Computed values

* AlGaN₂ [P3m1], substitutional C impurity at the N site (site 5 of 8), 12.5% C: DFT-HSE06 calculated maximum gap around the Fermi energy 1.311 eV, calculated HOMO-LUMO gap 0.000 eV
* Si₃CGe₂ [P3m1], substitutional Sb impurity at the Ge site (site 1 of 2), 1 in 8: DFT-PBEsol substitution energy E_sub 1.09 eV
* In₄CuAg, thin film exposing the (100) face, about 10 Å thick, with Sn for the outermost In: DFT-PBEsol mean nearest-neighbour distance 2.731 Å, vertical distance between the top and bottom atoms 8.759 Å, distance from a substituted site to the nearest host atom in the film 2.721 Å
* W₃Ta₂CN₄ [P-6m2], substitutional O impurity at the N site (next to 6 W), 8.33% O: DFT-r2SCAN cell length a 2.918 Å, length of lattice vector c 14.62 Å, average nearest-neighbor distance at the 6-coordinate dopant site 2.360 Å, ΔV_atom/V_atom 1.526 %
* NiMo₃ [Pm-3m], (111) surface, 8.8 Å film: DFT-PBEsol DOS within ~0.2 eV of EF 1.243 states/eV per atom
* PdPtSi₂ [P2₁/m], substitutional Ge impurity at the Si site (site 1 of 2), under -3% of biaxial strain in the (010) plane (on the ordered crystal's own axes), 25% Ge: DFT-r2SCAN DOS within ~0.4 eV of EF 0.224 states/eV per atom
* AlGaS3 [R3c]: DFT (LDA) heat of formation -0.95 eV per atom
* Ge₃Si₃N₈ [R-3m], substitutional C impurity at the N site (next to 2 Ge and 2 Si), 3.12% C: PBE+D3 total spin magnetic moment of the cell 1 μB, largest single-site spin moment (m_max) 0.485 μB
* Ga₅AlP₃As₃ [Cm]: GFN1-xTB (tight binding) bulk modulus B0 63 GPa
* TiO₂(B), (100) surface, 17.6 Å film: DFT-PBEsol (remark: doubtful: it includes the strain energy of another functional's geometry) surface formation energy 0.83 J m-2; vs experiment: TiO2 (rutile, P42/mnm): mean surface energy 2.2 J/m² (calorimetry)
* defect chalcopyrite Al₂CdS₄ [I-4]: DFT-PBEsol Γ-point frequency of the computational cell's topmost phonon branch 445.5 1/cm
* SnPbSTe [R3m]: DFT-PBE calculated maximum gap around the Fermi energy 0.280 eV, calculated HOMO-LUMO gap 0.280 eV
* W₂Ta [P-3m1], (10-10) surface, 3.9 Å film: EAM (force field) surface formation energy 2.88 J m-2
* Al₂Ni [Immm], (001) surface, 4.0 Å film: DFT-r2SCAN DOS within ~0.2 eV of EF 0.709 states/eV per atom
* Al₂CS [R3m], substitutional Br impurity at the S site, 1 in 7: rVV10 (remark: doubtful) total spin magnetic moment of the cell 0.100 μB, largest single-site spin moment (m_max) 0.002 μB
* zinc blende CdTe, substitutional Cl impurity at the Te site, 1 in 16: DFT-PBE calculated HOMO-LUMO gap 0.000 eV
* ZrHf₃Se₈ [C2/m]: r2SCAN+D3(BJ) atomic volume 25.2 Å³/atom
* BiSb [R3m], (11-20) surface, 8.8 Å film: DFT (LDA) IP 4.51 eV
* Au₂Mn [I4/mmm], (001) surface, 8.6 Å film: DFT-PBE DOS within ~0.2 eV of EF 0.590 states/eV per atom, spin polarisation in the vicinity of the Fermi level -37.13 %, largest single-site spin moment (m_max) 3.952 μB
* MnP-type PtSi, (100) surface, 13.9 Å film: revPBE electron work function 4.89 eV; vs experiment: PtSi (Pnma): work function 5.4 eV (approximate mid-value of reported values)
* NiIrSi2 [Pmn21], (100) surface, 3.4 Å film: vdW-DF-cx DOS within ~0.2 eV of EF 0.704 states/eV per atom
* NiRu [P4/mmm], (110) surface, 7.3 Å film: DFT (LDA) (remark: doubtful: it includes the strain energy of another functional's geometry) surface formation energy 3.13 J m-2
* Zr₂N [P4₂/mnm], (100) surface, 13.4 Å film: DFT (LDA) DOS within ~0.2 eV of EF 0.830 states/eV per atom
* KNaMg2As2 [P4mm], neutral K vacancy, 24-atom cell: DFT-PBE (remark: doubtful) total spin magnetic moment of the cell 0.000 μB, largest single-site spin moment (m_max) 0.000 μB
* Au₄V [I4/m], (110) surface, 4.6 Å film: DFT-PBE mean nearest-neighbour distance 2.747 Å, separation of the film's two opposite outermost atomic planes 3.417 Å, shortest interatomic distance 2.740 Å
* RbKAl2F8 [Cmmm], Ga substituting for Al, 1 in 4: DFT-r2SCAN (remark: doubtful: it includes the strain energy of another functional's geometry) substitution energy E_sub 3.89 eV
* FeMnPBr [Pmm2]: rVV10 cell length a 3.352 Å, unit-cell edge length b 3.795 Å, length of lattice vector c 5.849 Å, density 4.947 g cm⁻³, mean nearest-neighbour distance 2.339 Å, average interlayer spacing 5.849 Å
* TaAlBa₂O₆ [Fm-3m], substitutional Zn impurity at the Al site, 1 in 4: DFT-r2SCAN (remark: doubtful) total spin magnetic moment of the cell 0.999 μB
* CuPt-ordered InAlP2 [R3m], (11-20) surface, 4.0 Å film: r2SCAN+SOC IP 5.99 eV
* NbVO₄ [I-4m2], (100) surface, 3.9 Å film: DFT-PBE net spin moment 0.33 Bohr magnetons per atom
* GaInSeTe [Cm]: DFT (LDA) atomic volume 25.4 Å³/atom
* HgCdSSe [R3m], (11-20) surface, 8.4 Å film: DFT-PBE IP 5.55 eV